compound; system; functional; work function [eV]
LuN (lutetium nitride); thin film exposing the (001) face, ~10 Å thick, outermost Lu replaced by Ti; PBE; 3.42